Simulation summary

Zn2MgBaBr8 (space group P-3); r2SCAN+rVV10; energy spacing of the two uppermost valence bands: 0.00 eV
KInS2O8 (space group C2/m); r2SCAN; energy spacing of the two uppermost valence bands: 0.09 eV